YNbO4 (P2/c) by RPBE => me* 2.02 mₑ
rhombohedral BiI₃, sheet, 2-layer slab by PBE+D3(BJ) => me* 0.35 mₑ